Crystal & Case & Functional & Remark & Isotropic ⁶⁷Zn hyperfine coupling [MHz] & Principal ⁶⁷Zn hyperfine value (smallest in size) [MHz] & Principal ⁶⁷Zn hyperfine value (middle in size) [MHz] & Principal ⁶⁷Zn hyperfine value (largest in size) [MHz] \\
\hline
amorphous InGaZnO4 of low density (4.75 g/cm³) & Zn atom (neighbours O at 1.85, 1.85 and 2.09 Å; H at 1.68 Å; nearest metal Ga at 3.10 Å; 1.68 Å from the defect) at interstitial H (charge 0; as H on metal; nearest metals Zn at 1.7 Å, Ga at 2.0 Å, Zn at 3.3 Å, Zn at 3.7 Å and In at 3.7 Å) & LAK on r2SCAN geometries & a learned potential made the glass; the structure isn't a minimum in HSE06; the isotropic part lacks core polarization; this form is never the stable one in HSE06 & -73.0 & -59.0 & -64.0 & -98.0 \\
amorphous Ga-Zn mixed oxide with a molar Ga-to-Zn ratio of 1:1 & Zn atom (neighbours O at 1.93, 1.99, 2.01, 2.15 and 2.17 Å; nearest metal Zn at 2.76 Å; 2.98 Å from the defect) at an O vacancy holding one H (charge 0; as H on metal; the missing O was bonded to 3 Ga; nearest metals Ga at 1.8 Å, Ga at 1.9 Å, Ga at 2.3 Å, Zn at 3.1 Å and Zn at 3.2 Å) & r2SCAN meta-GGA & not checked against measurements; a learned potential made the glass; the isotropic part lacks core polarization; this form is never the stable one in HSE06 & 11.7 & 10.6 & 10.7 & 13.7 \\
non-crystalline In–Ga–Zn oxide with [In]:[Ga]:[Zn] = 1:1:2 & Zn atom (neighbours O at 1.94, 1.97, 2.00, 2.23 and 2.45 Å; nearest metal Zn at 2.82 Å; 5.32 Å from the defect) at an O vacancy holding one H (charge 0; as H on metal; the missing O was bonded to 1 In, 1 Ga and 2 Zn; nearest metals Ga at 1.8 Å, Zn at 2.3 Å, In at 2.5 Å, Zn at 2.5 Å and Ga at 3.4 Å) & r2SCAN meta-GGA & not checked against measurements; a learned potential made the glass; the isotropic part lacks core polarization; this form is never the stable one in HSE06 & 7.8 & 6.7 & 7.3 & 9.4 \\
non-crystalline In–Ga–Zn oxide with [In]:[Ga]:[Zn] = 1:3:2 & Zn atom (neighbours O at 1.96, 1.96, 2.11 and 2.28 Å; nearest metal Zn at 2.74 Å; 1.66 Å from the defect) at an O vacancy (charge +1; the missing O was bonded to 1 In, 1 Ga and 1 Zn; nearest metals Zn at 1.7 Å, Ga at 1.9 Å, In at 2.6 Å, Ga at 3.0 Å and Ga at 3.0 Å) & HSE06 on r2SCAN geometries & not checked against measurements; a learned potential made the glass; the isotropic part lacks core polarization; this form is never the stable one in HSE06 & 146 & 139 & 142 & 157 \\
amorphous Ga-Zn mixed oxide with a molar Ga-to-Zn ratio of 1:2 & Zn atom (neighbours O at 1.91, 1.91, 1.99 and 2.13 Å; H at 1.87 Å; nearest metal Zn at 2.98 Å; 1.87 Å from the defect) at interstitial H (charge 0; as H on metal; nearest metals Zn at 1.7 Å, Zn at 1.8 Å, Zn at 1.9 Å, Zn at 2.8 Å and Zn at 3.5 Å) & LAK on r2SCAN geometries & a learned potential made the glass; the structure isn't a minimum in HSE06; the isotropic part lacks core polarization; this form is never the stable one in HSE06 & -18.2 & -7.7 & -18.7 & -28.3 \\
non-crystalline In–Ga–Zn oxide with [In]:[Ga]:[Zn] = 1:3:6 & Zn atom (neighbours O at 2.00, 2.01 and 2.03 Å; nearest metal Zn at 2.83 Å; 2.19 Å from the defect) at an O vacancy holding one H (charge 0; as H on metal; the missing O was bonded to 1 Ga and 3 Zn; nearest metals Zn at 1.8 Å, Ga at 1.9 Å, Zn at 2.2 Å, Zn at 2.7 Å and Zn at 3.5 Å) & r2SCAN meta-GGA & not checked against measurements; a learned potential made the glass; it may ionize in a larger cell; the isotropic part lacks core polarization; this form is never the stable one in HSE06 & 137 & 132 & 134 & 146 \\
non-crystalline In–Ga–Zn oxide with [In]:[Ga]:[Zn] = 1:1:4 & Zn atom (neighbours O at 1.90, 1.92 and 1.94 Å; nearest metal Zn at 2.91 Å; 2.16 Å from the defect) at an O vacancy (charge +1; the missing O was bonded to 1 In, 1 Ga and 1 Zn; nearest metals In at 1.9 Å, Zn at 2.2 Å, Ga at 2.8 Å, Zn at 3.1 Å and Zn at 3.3 Å) & LAK on r2SCAN geometries & not checked against measurements; a learned potential made the glass; it may ionize in a larger cell; the isotropic part lacks core polarization; this form is never the stable one in HSE06 & 25.1 & 22.6 & 24.1 & 28.7 \\
amorphous Ga-Zn oxide (Ga:Zn = 1:5) & Zn atom (neighbours O at 1.89, 1.96, 2.06 and 2.15 Å; nearest metal Zn at 2.69 Å; 4.09 Å from the defect) at interstitial H (charge 0; as H on metal; nearest metals Zn at 1.6 Å, Zn at 1.7 Å, Zn at 2.6 Å, Zn at 2.7 Å and Ga at 3.3 Å) & r2SCAN meta-GGA & a learned potential made the glass; the structure isn't a minimum in HSE06; the isotropic part lacks core polarization; this form is never the stable one in HSE06 & -11.6 & -9.3 & -10.3 & -15.3 \\